Computed values

orthorhombic PtCu (Pmc2_1), (110)-oriented surface, 4.5 Å thick | PBEsol (remark: doubtful) | electronic DOS in a window of about ±0.2 eV centered on the Fermi energy 0.827 states/eV per atom
tetragonal Rh3Cu (I4/mmm) | PBEsol | electronic DOS in a window of about ±0.2 eV centered on the Fermi energy 1.540 states/eV per atom | arithmetic mean of the Voigt and Reuss shear moduli 110.5 GPa | Young's modulus (Voigt–Reuss–Hill average) 290.1 GPa | single-crystal elastic constant C11 358.4 GPa | single-crystal elastic constant C12 210.2 GPa | single-crystal elastic constant C13 206.5 GPa
orthorhombic LaCo2Ga5 (Immm), (100)-oriented surface, 6.0 Å thick | LDA | electronic DOS in a window of about ±0.2 eV centered on the Fermi energy 0.842 states/eV per atom
Ti3Mo2, (0001)-oriented film, ≈9-Å-thick layer, film plane {111} in the underlying cubic frame, outermost Ti exchanged for V | MS0 | electronic DOS in a window of about ±0.2 eV centered on the Fermi energy 0.784 states/eV per atom | spin polarisation in the vicinity of the Fermi level 3.53 % | largest atomic spin magnetic moment 1.689 μB
tetragonal Sc2Ge (P4/nmm), (101)-oriented surface, 10.6 Å thick | r²SCAN+rVV10 | electronic DOS in a window of about ±0.2 eV centered on the Fermi energy 1.190 states/eV per atom
Hf2Zr3Rh3 (Immm), (100) surface, 8.5 Å film | MGGAC | electronic DOS in a window of about ±0.2 eV centered on the Fermi energy 0.716 states/eV per atom
tetragonal Tb2BiO2 (I4/mmm), (101)-oriented surface, 3.7 Å thick | PBEsol | electronic DOS in a window of about ±0.2 eV centered on the Fermi energy 2.513 states/eV per atom | spin polarisation in the vicinity of the Fermi level -86.22 % | largest atomic spin magnetic moment 5.741 μB
tetragonal V8Mo (I4/mmm) | HLE17 | electronic DOS in a window of about ±0.2 eV centered on the Fermi energy 1.731 states/eV per atom
trigonal SrLaAg2Ge2 (P-3m1) | HSE06 | electronic DOS in a window of about ±0.2 eV centered on the Fermi energy 0.462 states/eV per atom
MgAgAs-type ErNiSb | PBEsol+SOC | electronic DOS in a window of about ±0.2 eV centered on the Fermi energy 2.429 states/eV per atom | largest atomic spin magnetic moment 2.493 μB | max. abs. orbital moment on a single atom 3.241 μB
W3GeSi5, (110) film, about 9 Å thick, with Pd for the outermost Ge | r2SCAN | electronic DOS in a window of about ±0.2 eV centered on the Fermi energy 0.474 states/eV per atom
orthorhombic Ta4TiC5 (Immm), (001)-oriented surface, 7.8 Å thick | r2SCAN | electronic DOS in a window of about ±0.2 eV centered on the Fermi energy 0.313 states/eV per atom
tetragonal Mg5ZnGa4 (P4/mmm) | r²SCAN+SOC | electronic DOS in a window of about ±0.2 eV centered on the Fermi energy 0.310 states/eV per atom
tetragonal Nb2Au3 (I4/mmm) | HSE06 | electronic DOS in a window of about ±0.2 eV centered on the Fermi energy 0.543 states/eV per atom
tetragonal Ni2HfGe2 (P4/nmm), (100)-oriented surface, 5.6 Å thick | PBEsol | electronic DOS in a window of about ±0.2 eV centered on the Fermi energy 0.730 states/eV per atom
Ni4Al (I4/m), (001) surface, 5.3 Å film | LDA | electronic DOS in a window of about ±0.2 eV centered on the Fermi energy 1.614 states/eV per atom